Q: What does ωB97M-V/SMD//B3LYP-D4 give for the aqueous oxidation of the Si-H bond of Si(SiH3)2F-H (a cluster model of silicon) by peracetic acid with HF (3 further explicit waters, etchant at 1 mol/L, its parts already together, multistep oxidation) (remark: this method missed its lab check)?
A: The gas-phase electronic part of the Gibbs energy barrier at 25 °C is 38.7 kJ/mol, the continuum solvation part of the Gibbs energy barrier at 25 °C is 4.7 kJ/mol, the zero-point part of the Gibbs energy barrier at 25 °C is -0.7 kJ/mol, the thermal enthalpy part of the Gibbs energy barrier at 25 °C is -1.7 kJ/mol and the entropic (-TΔS) part of the Gibbs energy barrier at 25 °C is 58.1 kJ/mol.

Q: What does ωB97M-V/SMD//B3LYP-D4 give for the aqueous cleavage of the Si-C bond of Si(OH)2-CH2 in the ring Si(OH)2CH2(SiH2CH2) (a cluster model of SiC or SiCO) by water (3 further explicit waters, in pure water, direct path with no adduct) (remark: this method missed its lab check)?
A: The gas-phase electronic part of the Gibbs energy barrier at 25 °C is 73.8 kJ/mol, the continuum solvation part of the Gibbs energy barrier at 25 °C is -7.5 kJ/mol, the zero-point part of the Gibbs energy barrier at 25 °C is 7.3 kJ/mol, the thermal enthalpy part of the Gibbs energy barrier at 25 °C is -4.5 kJ/mol and the entropic (-TΔS) part of the Gibbs energy barrier at 25 °C is 54.1 kJ/mol.

Q: What does ωB97M-V/SMD//B3LYP-D4 give for rupture of the silicon–oxygen bond of the low-k organosilicate model compound Si(CH3)(OH)2-OSiH3 by H3PO4 in an aqueous medium (2 further explicit waters, etchant at 1 mol/L, associative path) (remark: this method missed its lab check)?
A: The gas-phase electronic part of the Gibbs energy barrier at 25 °C is -24.3 kJ/mol, the continuum solvation part of the Gibbs energy barrier at 25 °C is 50.1 kJ/mol, the zero-point part of the Gibbs energy barrier at 25 °C is 1.1 kJ/mol, the thermal enthalpy part of the Gibbs energy barrier at 25 °C is -0.3 kJ/mol and the entropic (-TΔS) part of the Gibbs energy barrier at 25 °C is 52.8 kJ/mol.

Q: What does ωB97M-V/SMD//B3LYP-D4 give for the aqueous cleavage of the Si-B bond of SiH2(OH)-BH3⁻ (a cluster model of boron-doped silicon) by water (helped by NH3) (3 further explicit waters, etchant at 1 mol/L, direct path with no adduct) (remark: this method missed its lab check)?
A: The gas-phase electronic part of the Gibbs energy barrier at 25 °C is 18.6 kJ/mol, the continuum solvation part of the Gibbs energy barrier at 25 °C is 79.2 kJ/mol, the zero-point part of the Gibbs energy barrier at 25 °C is 0.3 kJ/mol, the thermal enthalpy part of the Gibbs energy barrier at 25 °C is -2.5 kJ/mol and the entropic (-TΔS) part of the Gibbs energy barrier at 25 °C is 53.2 kJ/mol.

Task: estimate the ωB97M-V/SMD//B3LYP-D4 result for aq. HO2⁻ oxidation of GeH(SiH3)(OH)-SiH3 (Ge-Si bond, cluster model for SiGe) (3 further explicit waters, etchant at 1 mol/L, multistep oxidation) (remark: this method missed its lab check; ωB97M-V's barriers for Ge and SiGe are far above those from measured etch rates).
Answer: gas-phase electronic part of the Gibbs energy barrier at 25 °C 21.7 kJ/mol, continuum solvation part of the Gibbs energy barrier at 25 °C 10.4 kJ/mol, zero-point part of the Gibbs energy barrier at 25 °C -0.2 kJ/mol, thermal enthalpy part of the Gibbs energy barrier at 25 °C -3.3 kJ/mol and entropic (-TΔS) part of the Gibbs energy barrier at 25 °C 8.9 kJ/mol

Task: estimate the ωB97M-V/SMD//B3LYP-D4 result for the aqueous cleavage of the Ti-O bond of TiF3-OTi(OH)3 (a cluster model of TiO2) by HCl (3 further explicit waters, etchant at 1 mol/L, its parts already together, a path on which the metal first binds the new group) (remark: this method missed its lab check; the metal has fewer neighbors than in many solids, so may react far more easily than its film; the metal may hold too few waters; ωB97M-V's barriers on metals are below measured ones; forms with a further bridge, which can be much lower, were left out).
Answer: gas-phase electronic part of the Gibbs energy barrier at 25 °C 36.4 kJ/mol, continuum solvation part of the Gibbs energy barrier at 25 °C 28.6 kJ/mol, zero-point part of the Gibbs energy barrier at 25 °C -5.1 kJ/mol, thermal enthalpy part of the Gibbs energy barrier at 25 °C -2.6 kJ/mol and entropic (-TΔS) part of the Gibbs energy barrier at 25 °C 5.5 kJ/mol

Q: What does ωB97M-V/SMD//B3LYP-D4 give for the aqueous-phase reaction of NH2O⁻ with Si(SiH3)2F-SiH3 (Si cluster model) that breaks the Si-Si bond (3 further explicit waters, etchant at 1 mol/L, associative path) (remark: this method missed its lab check; rough, as its top isn't a saddle)?
A: The gas-phase electronic part of the Gibbs energy barrier at 25 °C is 95.2 kJ/mol, the continuum solvation part of the Gibbs energy barrier at 25 °C is -25.0 kJ/mol, the zero-point part of the Gibbs energy barrier at 25 °C is -3.4 kJ/mol, the thermal enthalpy part of the Gibbs energy barrier at 25 °C is -5.0 kJ/mol and the entropic (-TΔS) part of the Gibbs energy barrier at 25 °C is 10.3 kJ/mol.

Task: estimate the ωB97M-V/SMD//B3LYP-D4 result for the aqueous cleavage of the Si-O bond of Si(CH3)(OH)2-OH (a cluster model of a low-k organosilicate) by water (3 further explicit waters, in pure water, associative path) (remark: this method missed its lab check).
Answer: gas-phase electronic part of the Gibbs energy barrier at 25 °C 31.4 kJ/mol, continuum solvation part of the Gibbs energy barrier at 25 °C 20.5 kJ/mol, zero-point part of the Gibbs energy barrier at 25 °C 15.0 kJ/mol, thermal enthalpy part of the Gibbs energy barrier at 25 °C -5.6 kJ/mol and entropic (-TΔS) part of the Gibbs energy barrier at 25 °C 54.3 kJ/mol

Q: What does ωB97M-V/SMD//B3LYP-D4 give for the aqueous cleavage of the Si-O bond of Si(OSiH3)3-OH (a cluster model of SiO2) by water (helped by acetic acid) (3 further explicit waters, etchant at 1 mol/L, associative path) (remark: this method missed its lab check)?
A: The gas-phase electronic part of the Gibbs energy barrier at 25 °C is 0.4 kJ/mol, the continuum solvation part of the Gibbs energy barrier at 25 °C is 16.1 kJ/mol, the zero-point part of the Gibbs energy barrier at 25 °C is -4.1 kJ/mol, the thermal enthalpy part of the Gibbs energy barrier at 25 °C is -3.6 kJ/mol and the entropic (-TΔS) part of the Gibbs energy barrier at 25 °C is 64.2 kJ/mol.

Q: What does ωB97M-V/SMD//B3LYP-D4 give for HF2⁻-mediated Si–N bond scission in the SiCN model cluster SiF3-N(CH3)2 in water (3 further explicit waters, etchant at 1 mol/L, associative path) (remark: this method missed its lab check; ωB97M-V's Si-N barriers are far below those from measured etch rates)?
A: The gas-phase electronic part of the Gibbs energy barrier at 25 °C is -1.2 kJ/mol, the continuum solvation part of the Gibbs energy barrier at 25 °C is 71.8 kJ/mol, the zero-point part of the Gibbs energy barrier at 25 °C is -8.0 kJ/mol, the thermal enthalpy part of the Gibbs energy barrier at 25 °C is 1.9 kJ/mol and the entropic (-TΔS) part of the Gibbs energy barrier at 25 °C is -6.2 kJ/mol.

Task: estimate the ωB97M-V/SMD//B3LYP-D4 result for the aqueous cleavage of the Si-Si bond of SiH(OSiH3)2-SiH3 (a cluster model of silicon's native oxide) by F⁻ with NH4⁺ (3 further explicit waters, etchant at 1 mol/L, its parts already together, associative path) (remark: this method missed its lab check; B3LYP-D4 and ωB97M-V disagree, so the saddle may be misplaced).
Answer: gas-phase electronic part of the Gibbs energy barrier at 25 °C -31.5 kJ/mol, continuum solvation part of the Gibbs energy barrier at 25 °C 19.0 kJ/mol, zero-point part of the Gibbs energy barrier at 25 °C 8.2 kJ/mol, thermal enthalpy part of the Gibbs energy barrier at 25 °C -0.9 kJ/mol and entropic (-TΔS) part of the Gibbs energy barrier at 25 °C 60.8 kJ/mol

Task: estimate the ωB97M-V/SMD//B3LYP-D4 result for HF2⁻-mediated Si–O bond scission in the SiGe model cluster Si(GeH3)3-OH in water (3 further explicit waters, etchant at 1 mol/L, associative path) (remark: this method missed its lab check).
Answer: gas-phase electronic part of the Gibbs energy barrier at 25 °C -62.1 kJ/mol, continuum solvation part of the Gibbs energy barrier at 25 °C 54.0 kJ/mol, zero-point part of the Gibbs energy barrier at 25 °C 0.3 kJ/mol, thermal enthalpy part of the Gibbs energy barrier at 25 °C -0.6 kJ/mol and entropic (-TΔS) part of the Gibbs energy barrier at 25 °C 57.8 kJ/mol

Q: What does ωB97M-V/SMD//B3LYP-D4 give for HCl-induced splitting of AlCl2(H2O)-OAl(OH)2(H2O) (Al2O3 model cluster) at its Al–O bond under aqueous conditions (3 further explicit waters, etchant at 1 mol/L, its parts already together, a path on which the metal first binds the new group) (remark: this method missed its lab check; the metal has fewer neighbors than in many solids, so may react far more easily than its film; the metal may hold too few waters; ωB97M-V's barriers on metals are below measured ones; forms with a further bridge, which can be much lower, were left out)?
A: The gas-phase electronic part of the Gibbs energy barrier at 25 °C is 74.2 kJ/mol, the continuum solvation part of the Gibbs energy barrier at 25 °C is -11.7 kJ/mol, the zero-point part of the Gibbs energy barrier at 25 °C is -1.8 kJ/mol, the thermal enthalpy part of the Gibbs energy barrier at 25 °C is 0.1 kJ/mol and the entropic (-TΔS) part of the Gibbs energy barrier at 25 °C is 0.2 kJ/mol.

Q: What does ωB97M-V/SMD//B3LYP-D4 give for the aqueous oxidation of the Si-Si bond of Si(SiH3)2F-SiH3 (a cluster model of silicon) by H2O2 with HF (3 further explicit waters, etchant at 1 mol/L, its parts already together, multistep oxidation) (remark: this method missed its lab check)?
A: The gas-phase electronic part of the Gibbs energy barrier at 25 °C is 61.6 kJ/mol, the continuum solvation part of the Gibbs energy barrier at 25 °C is -27.8 kJ/mol, the zero-point part of the Gibbs energy barrier at 25 °C is 0.5 kJ/mol, the thermal enthalpy part of the Gibbs energy barrier at 25 °C is 0.4 kJ/mol and the entropic (-TΔS) part of the Gibbs energy barrier at 25 °C is 53.1 kJ/mol.

Task: estimate the ωB97M-V/SMD//B3LYP-D4 result for NH3-assisted hydrolysis of the Si–H bond of the silicon cluster model Si(SiH3)2(OH)-H in aqueous solution (3 further explicit waters, etchant at 1 mol/L, associative path) (remark: this method missed its lab check; rough, as its top isn't a saddle).
Answer: gas-phase electronic part of the Gibbs energy barrier at 25 °C 26.2 kJ/mol, continuum solvation part of the Gibbs energy barrier at 25 °C -8.3 kJ/mol, zero-point part of the Gibbs energy barrier at 25 °C -1.9 kJ/mol, thermal enthalpy part of the Gibbs energy barrier at 25 °C -2.7 kJ/mol and entropic (-TΔS) part of the Gibbs energy barrier at 25 °C 59.3 kJ/mol

Task: estimate the ωB97M-V/SMD//B3LYP-D4 result for H3PO4-induced splitting of Sc(OH)F(H2O)-OSc(OH)2(H2O) (Sc2O3 model cluster) at its Sc–O bond under aqueous conditions (3 further explicit waters, etchant at 1 mol/L, a path on which the metal first binds the new group) (remark: this method missed its lab check; the metal has fewer neighbors than in many solids, so may react far more easily than its film; the metal may hold too few waters; ωB97M-V's barriers on metals are below measured ones; forms with a further bridge, which can be much lower, were left out).
Answer: gas-phase electronic part of the Gibbs energy barrier at 25 °C 54.7 kJ/mol, continuum solvation part of the Gibbs energy barrier at 25 °C -6.3 kJ/mol, zero-point part of the Gibbs energy barrier at 25 °C -1.7 kJ/mol, thermal enthalpy part of the Gibbs energy barrier at 25 °C -3.6 kJ/mol and entropic (-TΔS) part of the Gibbs energy barrier at 25 °C 7.9 kJ/mol

Q: What does ωB97M-V/SMD//B3LYP-D4 give for H3O⁺-assisted hydrolysis of In(OH)2(H2O)–PH2 (a cluster mimicking InP) at the In–P bond in water (2 further explicit waters, etchant at 1 mol/L, hydrolysis) (remark: this method missed its lab check; the metal has fewer neighbors than in many solids, so may react far more easily than its film; the metal may hold too few waters; ωB97M-V's barriers on metals are below measured ones)?
A: The gas-phase electronic part of the Gibbs energy barrier at 25 °C is 132.5 kJ/mol, the continuum solvation part of the Gibbs energy barrier at 25 °C is -28.7 kJ/mol, the zero-point part of the Gibbs energy barrier at 25 °C is -14.5 kJ/mol, the thermal enthalpy part of the Gibbs energy barrier at 25 °C is -3.5 kJ/mol and the entropic (-TΔS) part of the Gibbs energy barrier at 25 °C is 5.3 kJ/mol.

Q: What does ωB97M-V/SMD//B3LYP-D4 give for the aqueous reaction in which HF breaks the Ge-Ge bond of the Ge model cluster GeH2(GeH3)-GeH3 (6 further explicit waters, etchant at 1 mol/L, direct path with no adduct) (remark: this method missed its lab check; ωB97M-V's barriers for Ge and SiGe are far above those from measured etch rates)?
A: The gas-phase electronic part of the Gibbs energy barrier at 25 °C is 146.2 kJ/mol, the continuum solvation part of the Gibbs energy barrier at 25 °C is -35.8 kJ/mol, the zero-point part of the Gibbs energy barrier at 25 °C is -4.5 kJ/mol, the thermal enthalpy part of the Gibbs energy barrier at 25 °C is 4.0 kJ/mol and the entropic (-TΔS) part of the Gibbs energy barrier at 25 °C is 44.6 kJ/mol.

Task: estimate the ωB97M-V/SMD//B3LYP-D4 result for hydrolytic cleavage of the zirconium–oxygen bond of the ZrO2 model compound Zr(OH)3-OZr(OH)3 by H2O in an aqueous medium (3 further explicit waters, in pure water, hydrolysis) (remark: this method missed its lab check; the metal has fewer neighbors than in many solids, so may react far more easily than its film; the metal may hold too few waters; ωB97M-V's barriers on metals are below measured ones; forms with a further bridge, which can be much lower, were left out).
Answer: gas-phase electronic part of the Gibbs energy barrier at 25 °C 24.3 kJ/mol, continuum solvation part of the Gibbs energy barrier at 25 °C 23.3 kJ/mol, zero-point part of the Gibbs energy barrier at 25 °C 0.5 kJ/mol and entropic (-TΔS) part of the Gibbs energy barrier at 25 °C 9.1 kJ/mol

Task: estimate the ωB97M-V/SMD//B3LYP-D4 result for H3PO4-induced splitting of HfF3-OHf(OH)3 (HfO2 model cluster) at its Hf–O bond under aqueous conditions (3 further explicit waters, etchant at 1 mol/L, a path on which the metal first binds the new group) (remark: this method missed its lab check; the metal has fewer neighbors than in many solids, so may react far more easily than its film; the metal may hold too few waters; ωB97M-V's barriers on metals are below measured ones; forms with a further bridge, which can be much lower, were left out).
Answer: gas-phase electronic part of the Gibbs energy barrier at 25 °C 65.7 kJ/mol, continuum solvation part of the Gibbs energy barrier at 25 °C -5.9 kJ/mol, zero-point part of the Gibbs energy barrier at 25 °C -6.5 kJ/mol, thermal enthalpy part of the Gibbs energy barrier at 25 °C -0.7 kJ/mol and entropic (-TΔS) part of the Gibbs energy barrier at 25 °C 0.5 kJ/mol

Task: estimate the ωB97M-V/SMD//B3LYP-D4 result for the aqueous cleavage of the Si-O bond of Si(OH)3-OH by water (helped by ethylenediamine) (3 further explicit waters, etchant at 1 mol/L, associative path) (remark: this method missed its lab check).
Answer: gas-phase electronic part of the Gibbs energy barrier at 25 °C 12.9 kJ/mol, continuum solvation part of the Gibbs energy barrier at 25 °C -25.6 kJ/mol, zero-point part of the Gibbs energy barrier at 25 °C 9.9 kJ/mol, thermal enthalpy part of the Gibbs energy barrier at 25 °C -4.3 kJ/mol and entropic (-TΔS) part of the Gibbs energy barrier at 25 °C 58.4 kJ/mol

Q: What does ωB97M-V/SMD//B3LYP-D4 give for OH⁻-mediated Ti–O bond scission in the TiO2 model cluster TiF3-OTi(OH)3 in water (3 further explicit waters, etchant at 1 mol/L, hydrolysis) (remark: this method missed its lab check; rough, as its top isn't a saddle; the metal has fewer neighbors than in many solids, so may react far more easily than its film; the metal may hold too few waters; ωB97M-V's barriers on metals are below measured ones; forms with a further bridge, which can be much lower, were left out)?
A: The gas-phase electronic part of the Gibbs energy barrier at 25 °C is 43.6 kJ/mol, the continuum solvation part of the Gibbs energy barrier at 25 °C is -16.3 kJ/mol, the zero-point part of the Gibbs energy barrier at 25 °C is -3.4 kJ/mol, the thermal enthalpy part of the Gibbs energy barrier at 25 °C is -3.2 kJ/mol and the entropic (-TΔS) part of the Gibbs energy barrier at 25 °C is 7.3 kJ/mol.

Q: What does ωB97M-V/SMD//B3LYP-D4 give for the aqueous cleavage of the In-O bond of InCl2(H2O)-OIn(OH)2(H2O) (a cluster model of In2O3) by HCl (3 further explicit waters, etchant at 1 mol/L, its parts already together, a path on which the metal first binds the new group) (remark: this method missed its lab check; the metal has fewer neighbors than in many solids, so may react far more easily than its film; the metal may hold too few waters; ωB97M-V's barriers on metals are below measured ones; forms with a further bridge, which can be much lower, were left out)?
A: The gas-phase electronic part of the Gibbs energy barrier at 25 °C is -40.6 kJ/mol, the continuum solvation part of the Gibbs energy barrier at 25 °C is 88.3 kJ/mol, the zero-point part of the Gibbs energy barrier at 25 °C is -4.5 kJ/mol, the thermal enthalpy part of the Gibbs energy barrier at 25 °C is -0.5 kJ/mol and the entropic (-TΔS) part of the Gibbs energy barrier at 25 °C is -0.4 kJ/mol.

Q: What does ωB97M-V/SMD//B3LYP-D4 give for the aqueous cleavage of the Si-N bond of Si(NH2)3-N(SiH3)2 (a cluster model of silicon nitride) by NH2O⁻ (3 further explicit waters, etchant at 1 mol/L, associative path) (remark: this method missed its lab check; ωB97M-V's Si-N barriers are far below those from measured etch rates)?
A: The gas-phase electronic part of the Gibbs energy barrier at 25 °C is -63.0 kJ/mol, the continuum solvation part of the Gibbs energy barrier at 25 °C is 50.1 kJ/mol and the thermal enthalpy part of the Gibbs energy barrier at 25 °C is -1.7 kJ/mol.

Q: What does ωB97M-V/SMD//B3LYP-D4 give for the Si-Si bond of SiF2-Si on an edge of an H-terminated ten-atom silicon cluster (a (100) surface model), oxidized by H2O2 in the presence of HCl in water (3 further explicit waters, etchant at 1 mol/L, its parts already together, multistep oxidation) (remark: this method missed its lab check)?
A: The gas-phase electronic part of the Gibbs energy barrier at 25 °C is 57.4 kJ/mol, the continuum solvation part of the Gibbs energy barrier at 25 °C is -45.1 kJ/mol, the zero-point part of the Gibbs energy barrier at 25 °C is 0.1 kJ/mol, the thermal enthalpy part of the Gibbs energy barrier at 25 °C is -1.4 kJ/mol and the entropic (-TΔS) part of the Gibbs energy barrier at 25 °C is 61.7 kJ/mol.

Q: What does ωB97M-V/SMD//B3LYP-D4 give for the Si–H bond of the SiGe model cluster SiH(GeH3)2–H oxidized by aqueous H2O2 in the presence of HCl (3 further explicit waters, etchant at 1 mol/L, its parts already together, one-step oxidation) (remark: this method missed its lab check; probably too high, as this functional overestimates saddles with a long O-O bond)?
A: The gas-phase electronic part of the Gibbs energy barrier at 25 °C is 69.1 kJ/mol, the continuum solvation part of the Gibbs energy barrier at 25 °C is 29.8 kJ/mol, the zero-point part of the Gibbs energy barrier at 25 °C is -7.1 kJ/mol, the thermal enthalpy part of the Gibbs energy barrier at 25 °C is 3.0 kJ/mol and the entropic (-TΔS) part of the Gibbs energy barrier at 25 °C is 47.0 kJ/mol.

Q: What does ωB97M-V/SMD//B3LYP-D4 give for the aqueous cleavage of the Sn-O bond of Sn(CH3)(OH)2-OSn(OH)2CH3 (a cluster model of a tin-oxo resist) by HF with H3O⁺ (3 further explicit waters, etchant at 1 mol/L, its parts already together, a path on which the metal first binds the new group) (remark: this method missed its lab check; the metal has fewer neighbors than in many solids, so may react far more easily than its film; the metal may hold too few waters; ωB97M-V's barriers on metals are below measured ones; forms with a further bridge, which can be much lower, were left out)?
A: The gas-phase electronic part of the Gibbs energy barrier at 25 °C is 44.2 kJ/mol, the continuum solvation part of the Gibbs energy barrier at 25 °C is -4.8 kJ/mol, the zero-point part of the Gibbs energy barrier at 25 °C is -4.8 kJ/mol, the thermal enthalpy part of the Gibbs energy barrier at 25 °C is -0.2 kJ/mol and the entropic (-TΔS) part of the Gibbs energy barrier at 25 °C is -0.5 kJ/mol.

Q: What does ωB97M-V/SMD//B3LYP-D4 give for the aqueous oxidation of the Si-H bond of Si-H at a corner of a ten-atom cage cut from silicon and capped with H, as on a (111) face (a cluster model of silicon) by H2O2 with HCl (3 further explicit waters, etchant at 1 mol/L, its parts already together, one-step oxidation) (remark: this method missed its lab check; B3LYP-D4 and ωB97M-V disagree, so the saddle may be misplaced; probably too high, as this functional overestimates saddles with a long O-O bond)?
A: The gas-phase electronic part of the Gibbs energy barrier at 25 °C is 76.1 kJ/mol, the continuum solvation part of the Gibbs energy barrier at 25 °C is 20.2 kJ/mol, the zero-point part of the Gibbs energy barrier at 25 °C is -7.6 kJ/mol, the thermal enthalpy part of the Gibbs energy barrier at 25 °C is 4.1 kJ/mol and the entropic (-TΔS) part of the Gibbs energy barrier at 25 °C is 47.1 kJ/mol.

Q: What does ωB97M-V/SMD//B3LYP-D4 give for the aqueous cleavage of the Zr-O bond of Zr(OH)2F-OZr(OH)3 (a cluster model of ZrO2) by H3PO4 (3 further explicit waters, etchant at 1 mol/L, a path on which the metal first binds the new group) (remark: this method missed its lab check; the metal has fewer neighbors than in many solids, so may react far more easily than its film; the metal may hold too few waters; ωB97M-V's barriers on metals are below measured ones; forms with a further bridge, which can be much lower, were left out)?
A: The gas-phase electronic part of the Gibbs energy barrier at 25 °C is 191.4 kJ/mol, the continuum solvation part of the Gibbs energy barrier at 25 °C is -136.2 kJ/mol, the zero-point part of the Gibbs energy barrier at 25 °C is -7.1 kJ/mol, the thermal enthalpy part of the Gibbs energy barrier at 25 °C is -1.6 kJ/mol and the entropic (-TΔS) part of the Gibbs energy barrier at 25 °C is 2.9 kJ/mol.

Q: What does ωB97M-V/SMD//B3LYP-D4 give for the aqueous cleavage of the Si-O bond of SiF3-OSn(OH)3 (a cluster model of a silicate of Sn) by HF with H3O⁺ (3 further explicit waters, etchant at 1 mol/L, its parts already together, associative path) (remark: this method missed its lab check; the metal has fewer neighbors than in many solids, so may react far more easily than its film; the metal may hold too few waters; forms with a further bridge, which can be much lower, were left out)?
A: The gas-phase electronic part of the Gibbs energy barrier at 25 °C is 43.2 kJ/mol, the continuum solvation part of the Gibbs energy barrier at 25 °C is -11.0 kJ/mol, the zero-point part of the Gibbs energy barrier at 25 °C is -0.7 kJ/mol, the thermal enthalpy part of the Gibbs energy barrier at 25 °C is -0.5 kJ/mol and the entropic (-TΔS) part of the Gibbs energy barrier at 25 °C is -0.4 kJ/mol.

Q: What does ωB97M-V/SMD//B3LYP-D4 give for the aqueous oxidation of the Ge-Si bond of Ge(OH)2-Si on an edge of a ten-atom cage cut from silicon and capped with H, as on a (100) face, with Si elsewhere (a cluster model of SiGe) by HO2⁻ (3 further explicit waters, etchant at 1 mol/L, multistep oxidation) (remark: this method missed its lab check; ωB97M-V's barriers for Ge and SiGe are far above those from measured etch rates)?
A: The gas-phase electronic part of the Gibbs energy barrier at 25 °C is 0.0 kJ/mol, the continuum solvation part of the Gibbs energy barrier at 25 °C is 26.2 kJ/mol, the zero-point part of the Gibbs energy barrier at 25 °C is 0.7 kJ/mol, the thermal enthalpy part of the Gibbs energy barrier at 25 °C is -4.9 kJ/mol and the entropic (-TΔS) part of the Gibbs energy barrier at 25 °C is 10.3 kJ/mol.

Task: estimate the ωB97M-V/SMD//B3LYP-D4 result for the aqueous cleavage of the Si-F bond of Si(OH)3-F by OH⁻ (4 further explicit waters, etchant at 1 mol/L, associative path) (remark: this method missed its lab check).
Answer: gas-phase electronic part of the Gibbs energy barrier at 25 °C 64.4 kJ/mol, continuum solvation part of the Gibbs energy barrier at 25 °C -13.1 kJ/mol, zero-point part of the Gibbs energy barrier at 25 °C -5.5 kJ/mol, thermal enthalpy part of the Gibbs energy barrier at 25 °C -2.6 kJ/mol and entropic (-TΔS) part of the Gibbs energy barrier at 25 °C 2.5 kJ/mol